formula & space group & system & method & result & measured \\
\hline
La4N3 & Pm-3m & - & DFT (r2SCAN) & volumetric mass density 6.77 g/cm^3; energy relative to competing phases 51 meV atom⁻¹; cohesion energy 5.58 eV per atom; DOS at E_F 0.31 per eV per atom & - \\
Ca3NH3 & Pm-3m & - & DFT (r2SCAN) & net magnetic moment μ 0.0 μB/atom & - \\
UO2Cl2 & Pnma & - & Boltzmann equation in r²SCAN & lattice thermal conductivity (κ_xx + κ_yy + κ_zz)/3 at room temperature (r2SCAN, BTE) 1.46 W/(m·K) & - \\
SrNa2O2 & P-3m1 & - & r²SCAN+rVV10 & ΔH_f -2.0 eV per atom & - \\
ordered LiIn0.5Al0.5 & F-43m & wavelength: 250, thickness: 10 & DFT-PBE & lowest principal plasma energy 3.10 eV; lowest plasmon energy 11.66 eV; L* value 85; spectral width of the hyperbolic region 0.00 eV & - \\
AlY2Si2 & Immm & - & r²SCAN, for the best-conducting or the mean polarisation & lowest plasmon energy (best-conducting or mean polarization) 15.19 eV & - \\
Ir2ZnAl & Fm-3m & - & DFT (r2SCAN) & room-temperature resistivity 3 μΩ-cm & - \\
HgI2 & Pna21 & - & r²SCAN+D4 & volumetric mass density 6.06 g/cm^3; energy relative to competing phases 6 meV atom⁻¹ & HgI2 (P42/nmc): density 6.4 g/cm³ (300 K) \\
InLiP2Se6 & P-31c & - & an independent-particle absorption spectrum (r²SCAN+rVV10, shifted to HSE06's gap) & birefringence at 589 nm 0.455; n at 589 nm 2.96; computed optical absorption edge minus bandgap 0.66 eV & - \\
ordered K0.5Li0.5BeF3 & P3 & - & r²SCAN+rVV10 & ΔH_f -3.3 eV per atom & - \\
AlInSiO4 & Pna21 & - & DFT (r2SCAN) & computed smallest direct band-gap energy E_g,dir 3.11 eV & - \\
CaAlSnH & P3m1 & - & r²SCAN+rVV10 & net magnetic moment μ 0.0 μB/atom & - \\
NiMg6Ge2H6 & P-3m1 & - & DFT (r2SCAN) & atomic volume 13 Å³ per atom & - \\
HfCu2Sr2S5 & C2/m & - & DFT (r2SCAN) & net magnetic moment μ 0.0 μB/atom & - \\
GaKO2 & Ima2 & - & DFT (r2SCAN) & volumetric mass density 3.80 g/cm^3; energy relative to competing phases 27 meV atom⁻¹; cohesion energy 4.36 eV per atom & GaKO2 (Pbca): density 3.78 g/cm³ \\
GaNaRb2Sb2 & Ibam & - & hybrid DFT (HSE06) & computed bandgap energy 1.3 eV & - \\